Calculated properties

CFI (SiO2) at 4 bar and 370 K, SF6/N2 mixture, 10% SF6 by VASP (PBE-TS) => selectivity 276